Calculated properties

Ca3PbCu4As4F4 (space group I4mm) by DFT-HSE06 (remark: doubtful: the cell and its end members may not have kept one structure) => energy of mixing from CaCuAsF and PbCuAsF in the P4/nmm structure -7.137 meV/atom